Computed values

An O atom (bonded to 2 In and 2 Zn; 2.97 Å from the defect) at interstitial H (charge +1; as a hydroxyl; nearest metals Zn at 2.3 Å, Zn at 2.3 Å, In at 2.6 Å, In at 2.9 Å and In at 3.0 Å) in amorphous mixed oxide of indium, gallium and zinc in the atomic proportions 3:1:2 was studied in r2SCAN (remark: such values missed their lab check; a learned potential made the glass), where its ¹⁷O NMR quadrupolar coupling parameter C_Q equals -2.10 MHz and its asymmetry parameter η of the electric field gradient tensor equals 0.49.
An interstitial Ni atom (Ni$_{\mathrm{i}}$) in FeSi-type RuSi [P2$_1$3] was studied in DD-RSH-CAM (remark: an unsure finite-size correction; a lower state may be missing; spin-orbit coupling matters here, and is left out; less sure for a partly filled d or f shell; this method missed its lab check), where its E(0/+1) - E$_{VBM}$ equals 0.17 eV and its donor ionization energy (0/+1) equals 0.30 eV.
Within r2SCAN, HfO$_2$ + 6.25 at.% Ce (cation basis), orthorhombic Pbca, antipolar (clamped to the polar phase's (111) plane at -1% biaxial strain, in its own lowest orientation, one quasi-random Hf30Ce2O64 cell) (remark: not checked against measurements) is found to have a pseudocubic lattice parameter, shortest axis of 5.027 Å, an intermediate pseudocubic lattice parameter of 5.070 Å and a maximum pseudocubic lattice parameter of 5.232 Å.
A substitutional S impurity at the O site neighboring a substitutional C impurity at the O site (S$_{\mathrm{O}}$–C$_{\mathrm{O}}$) in monoclinic HfO$_2$ (charge -2, at a 4-fold site of O and a 3-fold site of O, C1 symmetry) was studied in RPBE at r2SCAN's lattice, where its average distance between the defect C atom and 4 neighboring Hf atoms equals 2.119 Å.
interstitial H in amorphous In-Ga-Zn oxide (In:Ga:Zn = 3:1:1) (168-atom sample no. 5, Fermi level at the conduction band minimum, against ½H2) was studied in HSE06 (relaxed in HSE06) (remark: a learned potential made the glass; not checked against measurements), where its formation energy at the most stable site in charge state +1 equals -1.16 eV and its E$_{form}$ at the most stable site (q = -1, hydride only for q = -1) equals 0.76 eV.
Within TASK, In [I4/mmm] (remark: not checked against measurements) is found to have a resistivity–mean free path product for transport along a, constant-λ approximation of 7.52 ×10⁻¹⁶ Ω m², a product of bulk resistivity and electron mean free path for current along c, with constant mean free path of 7.22 ×10⁻¹⁶ Ω m² and a directionally averaged resistivity–mean free path product, constant-λ approximation of 7.42 ×10⁻¹⁶ Ω m².
Within r2SCAN ΔSCF, a Ga atom (neighbours O at 1.81, 1.86, 1.87 and 1.89 Å; nearest metal Ga at 2.98 Å) in amorphous In-Ga-Zn oxide (In:Ga:Zn = 2:1:1) (defect-free, quenched sample 4) (remark: not checked against measurements; a learned potential made the glass) is found to have a Ga 2p core-level shift (CLS) from the mean Ga binding energy in the pristine film of -0.07 eV.
An interstitial Ar atom (Ar$_{\mathrm{i}}$) in ZnO (zinc oxide) was studied in HSE06 (remark: a lower state may be missing; the carriers may be the host's own; this method missed its lab check on levels), where its FWHM at room temperature of the luminescence from electron capture by a centre of charge +1 equals 0.59 eV.
epsilon-NiIn [P6/mmm] (r2SCAN structure) was studied in r2SCAN with spin–orbit coupling + Boltzmann transport with a constant mean free path (remark: the same calculation in r2SCAN missed its lab check; so anisotropic that a polycrystal's value can lie far from the mean), where its ordinary low-field Hall coefficient R$_H$ for B ∥ a at 295 K (negative for electrons) equals 1.33 ×10⁻¹⁰ m³/C, its initial slope dρ_H/dB of the ordinary Hall resistivity at 295 K for B ∥ c (negative if electron-like) equals -15.0 ×10⁻¹⁰ m³/C and its ordinary ⟨R$_H$⟩ (295 K, B → 0, orientation average) equals -4.13 ×10⁻¹⁰ m³/C.
Within BEEF-vdW on rev-vdW-DF2 geometries, an ordered monolayer of the thiol C2H6S (R-SH → RS* + ½ H2, R = ethyl) on adsorbate-free Ag(111) surface (3.97 molecules per nm², 2 per cell) (remark: not checked against measurements; without the metal adatoms that real thiolates bind) is found to have a monolayer formation energy per molecule from the uncoated substrate and the vapor (negative values favorable) of -0.42 eV.
Within r2SCAN, Ge on Al's site at the top of the slip by [001] on (110) in RuAl intermetallic [Pm$\bar{3}$m] (remark: not checked against measurements; this method probably overstates the magnetism; the straight path's top, though a path that relaxes sideways is lower) is found to have a segregation energy at the site closest to the fault plane (negative = bound) of -0.200 eV.
A Ga atom (bonded to 4 O; 2.92 Å from the defect) at an O vacancy holding one H (charge +1; as H on metal; the missing O was bonded to 2 Ga and 1 Zn; nearest metals Ga at 1.9 Å, Zn at 2.4 Å, Ga at 2.9 Å, Ga at 3.0 Å and In at 3.5 Å) in amorphous InGaZnO4 was studied in r2SCAN (remark: not checked against measurements; a learned potential made the glass; without the cell's charged background, about 0.2 eV higher per unit of positive charge; with the core hole its sign may differ), where its initial-state gallium 1s core-electron binding energy minus its mean value in the film without defects equals 0.06 eV and its initial-state Ga 1s core-level binding energy shift relative to the same atom in the defect-free structure equals 0.28 eV.
the gas-phase ligand exchange Pt(CH3)2(cod) + BH3 → PtH(CH3)(cod) + BH2CH3 (cod: 1,5-cyclooctadiene) was studied in transition-state theory with Eckart tunneling on ωB97M-V//ωB97X-D3(BJ) (remark: not checked against measurements; overstated, as the saddle lies below the reactants), where its common logarithm of the high-pressure limiting rate coefficient in cm³ molecule⁻¹ s⁻¹ at 100 °C equals -12.5, its common logarithm of the high-pressure limiting rate coefficient in cm³ molecule⁻¹ s⁻¹ at 200 °C equals -12.8, its common logarithm of the high-pressure limiting rate coefficient in cm³ molecule⁻¹ s⁻¹ at 300 °C equals -12.9 and its common logarithm of the high-pressure limiting rate coefficient in cm³ molecule⁻¹ s⁻¹ at 400 °C equals -13.0.
Within HSE06, the oxygen monovacancy in the near-interface region of HfO$_2$/SiO$_2$ on (001) Si$_{0.75}$Ge$_{0.25}$ under Si-matched in-plane strain (0.1 Å into the amorphous SiO2 from interface 1, the upper (001) face of Si0.75Ge0.25 against SiO2, at a site bonded to 2 Si) (remark: one site in one model; this method missed its lab check) is found to have an isotropic HFCC (29Si) of the atom with the largest spin population, charge state -1 of -416.2 MHz.
Within ωB97M-V//ωB97X-D3(BJ), the gas-phase dissociation Co(iPr-amd)⁻ → Co⁻ + iPr-amd (iPr-amd: N,N'-diisopropylacetamidinato) (remark: not checked against measurements; a ground state's spin is unsure) is found to have a dissociation energy (T = 0 K) of 2.68 eV.
the gas-phase reaction CH3CH(OH)CH2NCH2 → CH3C(CH2)OH + CH2NH was studied in ωB97M-V//PBE0-D3(BJ) (remark: not checked against measurements), where its Δ$_r$H(298 K) equals 62.7 kJ/mol.
the Σ7 (111) twist grain boundary in fcc Cu was studied in r2SCAN + Landauer transport (remark: this method missed its lab check), where its resistance-area product equals 0.103 fΩ m², its R̄ equals 10.3 % and its conductance per area from the Landauer formula equals 1.001 ×10¹⁵ S/m².
Within r2SCAN, an O atom (neighbours Ga at 1.86 Å (which has 4 O), Ga at 1.91 Å (4 O), Zn at 1.97 Å (3 O); 2.43 Å from the defect) at an O vacancy (charge +1; the missing O was bonded to 1 Ga and 3 Zn; nearest metals Zn at 1.9 Å, Zn at 1.9 Å, Ga at 2.0 Å, Zn at 2.1 Å and Zn at 3.7 Å) in amorphous Ga-Zn oxide (Ga:Zn = 1:1) (remark: a learned potential made the glass; this form is never the stable one in HSE06) is found to have a s contribution to the local spin moment in the PAW sphere of 0.009 electrons and a p spin population ρ$_p$ inside the atom's PAW sphere of 0.046 electrons.
lithium- and indium-codoped wurtzite ZnO, with 16.7% and 16.7% of cation sites occupied, respectively (stress-free, one quasi-random Zn32Li8In8O48 cell) was studied in HSE06 (remark: not checked against measurements), where its piezoelectric coupling coefficient k$_t$^2 equals 13.6 %.
Within RPBE on rescaled rev-vdW-DF2 geometries, Cu in place of one Si atom in the top plane of the Si-terminated hexagonal MoSi2(10-11) surface (remark: the same calculation in rev-vdW-DF2 missed its lab check on pure metals) is found to have a formation energy of substitutional Cu on the Si site (referenced to the elemental solids) of 1.03 eV and an energy of the impurity at this site relative to the same kind of site 4.5 Å deep (negative means more stable here) of -0.10 eV.
Within r2SCAN, interstitial hydrogen near the interface between amorphous HfO$_2$ and the underlying amorphous InGaZnO$_4$ (1.0 Å into the amorphous InGaZnO4 from interface 2, bonded to 1 O at charge +1, bonded to 1 Hf + 1 In at charge -1) (remark: one site in one model; one charge is only metastable; includes a wider rearrangement of the stack; the same calculation in HSE06 missed its lab check) is found to have a +1/-1 CTL referenced to the VBM of amorphous InGaZnO$_4$ of 3.04 eV.
Within HSE06, Ba on Mo's site in 2H-MoS2 [P63/mmc] (with the pure elements as reservoirs) (remark: not converged with the cell's size; a hybrid suits this metal reservoir poorly; not checked against measurements) is found to have a formation energy ΔE$_f$ with the Fermi level at the center of the bandgap of 5.64 eV, an equilibrium charge state for a mid-gap Fermi level of -1 e, a formation energy at the VBM for charge state 0 of 6.20 eV, a formation energy at the VBM for charge state -1 of 6.37 eV and a formation energy at the VBM for charge state -2 of 7.57 eV.
Within HSE06, an oxygen vacancy in a TiN(001)/a-HfO$_2$/TiN(001) electrode stack (4.3 Å from the electrode's outer plane at interface 2, in the amorphous HfO2, at a site bonded to 3 Hf, 8.6×10¹³ per cm²) (remark: one site in one model) is found to have a number of electrons transferred from the defect to the electrode (Bader) of 0.00 and a shortest Hf-Hf distance across the vacancy of 3.14 Å.
Within scalar-relativistic PBE0, the N–Bi pair (neutral atoms, isolated) (lowest electronic state found, relative to the separate atoms) (remark: not checked against measurements) is found to have an interatomic potential at 0.5 Å of 951.2 eV, an interatomic potential at 0.6 Å of 537.3 eV and an interatomic potential at 0.7 Å of 316.5 eV.